Co6Ir3MoNb2 in Pmmm, #47, ε_biax = +2.4% in the (001) plane by DFT-r2SCAN => net magnetic moment 0.36 μB per atom
stannite-type Cu2HgSnTe4, uniaxial strain ε = +2.4% along [001] by DFT-HSE06 => computed smallest direct gap 0.321 eV
GaSi3Sr4 in Pmm2, #25, uniaxial strain ε = -0.5% along [001] by PET-MAD-S 1.6 (machine-learned potential) => volume 28.4 Å³ per atom
Ti in P6/mmm, +1% uniaxial strain along [0001] by DFT-PBEsol (remark: doubtful: the average over energy may be far from the value at the Fermi level itself, and can even change the other way) => density of states within about 0.2 eV of the Fermi level 0.998 states/eV per atom
Cs5CuO2Te in P4/mmm, #123 by DFT-r2SCAN => shear modulus (Hill average) 7.21 GPa, Young's modulus (Hill average) 19.26 GPa, elastic constant C11 34.42 GPa, elastic constant C12 8.96 GPa, elastic constant C13 13.92 GPa
As4Co3La2Mn in P-4m2, #115 by DFT-PBEsol => density of states within about 0.2 eV of the Fermi level 0.668 states/eV per atom, spin polarisation near the Fermi level 13.62 %, largest spin moment on one atom 2.931 μB
Co3PdPt in Imm2, #44, in the FeCo3Pd lattice by DFT-PBEsol => density of states within about 0.2 eV of the Fermi level 0.957 states/eV per atom, spin polarisation near the Fermi level -60.91 %, largest spin moment on one atom 1.764 μB
EuCuSH in P4/nmm by SevenNet-l3i5 (machine-learned potential) => bulk modulus 71 GPa
Ta2O5 in Pmmn, -0.5% uniaxial strain along [100] by DFT-PBEsol => longest distance from Ta to its first shell of neighbours 2.200 Å, mean transverse strain 0.149 %
Au3Pd7 in C2/m by DFT-PBEsol => lowest optical phonon at the zone centre (negative if imaginary) 65.38 cm⁻¹
MgNa2Se4Sn in I-4, #82 by DFT-PBEsol => volume 28.7 Å³ per atom
AuLaPtZn2 in P4/nmm, #129 by DFT-r2SCAN => formation energy -0.76 eV per atom
NiO4Pt in P-3m1, #164, uniaxial strain ε = -3% along [0001] by r2SCAN+SOC => computed smallest direct gap 0.674 eV
CdF6Mo in R-3, #148 by DFT-PBEsol => formation energy -2.30 eV per atom
CuNiPd4Sn2 in Pmmm, #47 by MACE-MPA-0 (machine-learned potential) => formation energy -0.37 eV per atom
Ag4Pd2Ti in C2/m, #12, uniaxial strain ε = -1% along [010] by PET-OMat-S (machine-learned potential) => volume 16.7 Å³ per atom
SrSn2Se3 in Immm, -1.2% uniaxial strain along [010] by DFT-r2SCAN => energy relative to the unstrained cell 1.719 meV/atom, uniaxial stress, positive in tension -1.571 GPa
Ge2NaS4Y in P2/m, #10 by DFT-HSE06 => computed band gap 1.79 eV
O5Ti4 in I4/m, #87 by PET-OMat-S (machine-learned potential) => volume 10.2 Å³ per atom
InN5Sc2Y2 in C2/m, #12 by WC (remark: doubtful) => mean electron effective mass 0.32 electron masses
Al4LaRhSi2 in P4/mmm, #123 by DFT-HSE06 => computed band gap 0.00 eV
Ga2Se2Te in I41md, #109, ε_biax = -1% in the (100) plane by MS2 => computed band gap 1.98 eV
C12H12N2Te2 in P-1, #2, uniaxial strain ε = +2.4% along [001] by rVV10 => mean electron effective mass 0.88 electron masses
Nb2W in P-1, #2 by DFT-PBEsol => density of states within about 0.2 eV of the Fermi level 0.936 states/eV per atom